Calculated properties

* rhombohedral In2PBi in No. 160: PET-MAD-S 1.6 (machine-learned potential) E_f -0.14 eV per atom
* tetragonal MgTaGe (magnesium tantalum germanide) in No. 129: optB88-vdW (remark: doubtful: it includes the strain energy of another functional's geometry) E_f -0.26 eV per atom
* AgPS in Pnma: HSE06 hybrid DFT E_f -0.17 eV per atom
* cubic NbNiCuAl intermetallic in No. 216: r2SCAN meta-GGA E_f -0.30 eV per atom
* tetragonal Zn2Hg3Te5 (zinc mercury telluride) in No. 119: DFT (PBEsol) E_f -0.24 eV per atom
* Ti4Ta4Se3S in I4mm: vdW-DF3-opt2 E_f -0.84 eV per atom
* cubic PtIn4 intermetallic in No. 221: DFT-LDA (remark: doubtful: it includes the strain energy of another functional's geometry) E_f -0.06 eV per atom
* CrVCoSi in F-43m: SevenNet-0 (machine-learned potential) E_f -0.43 eV per atom
* orthorhombic PtNi3Al4 intermetallic in No. 65: DFT-LDA E_f -0.77 eV per atom
* cubic BaSrSn intermetallic in No. 216: DFT (PBEsol) E_f -0.59 eV per atom
* trigonal BaLaZn2Sn2 intermetallic in No. 164: HSE06 hybrid DFT E_f -0.67 eV per atom
* tetragonal Y4Au3Li intermetallic in No. 123: vdW-DF3-opt1 E_f -0.67 eV per atom
* cubic TiRe2Mo intermetallic in No. 225: DFT (PBEsol) E_f -0.29 eV per atom
* rhombohedral Mo3CP2 in No. 155: SCAN E_f -0.30 eV per atom
* orthorhombic B4NP2As in No. 25: TM E_f -0.14 eV per atom
* HfTeH2 in Pmn21: TPSS (remark: doubtful: it includes the strain energy of another functional's geometry) E_f -0.58 eV per atom
* P2O2Se in I4/mmm: SevenNet-0 (machine-learned potential) E_f -0.07 eV per atom
* monoclinic Zn3STe2 in No. 9: r2SCAN meta-GGA E_f -0.67 eV per atom
* orthorhombic NbCu2 intermetallic in No. 71: RPA@PBEsol (remark: doubtful: it includes the strain energy of another functional's geometry) E_f 0.11 eV per atom
* La3AlS in Pm-3m: HSE06 hybrid DFT E_f -0.91 eV per atom
* Pd3PtPb4 in Pm: DFT (PBEsol) E_f -0.23 eV per atom
* monoclinic Ag2CdGeSeS3 in No. 8: PET-MAD-S 1.6+D3(BJ) (machine-learned potential) E_f -0.45 eV per atom
* monoclinic LiBeN (lithium beryllium nitride) in No. 14: r2SCAN meta-GGA E_f -1.05 eV per atom
* tetragonal Mg3ZrPd4 intermetallic in No. 123: HSE06 hybrid DFT E_f -0.82 eV per atom